Computed values

HSE06 on r²SCAN+rVV10 geometries run on freestanding polar orthorhombic (Pmn2_1) HfO2 (010) slab with 6 cation layers, indexed with a = 3.4 Å, b = 5.1 Å, c = 3.8 Å, coverage of 2 H2O per 26 Å² on each surface (remark: not checked against measurements) finished: E_form from bulk monoclinic P21/c and free molecular H2O at 0 K = 173.2 meV per cation, parent bulk phase energy with the monoclinic (P21/c) bulk set to zero = 135.6 meV per cation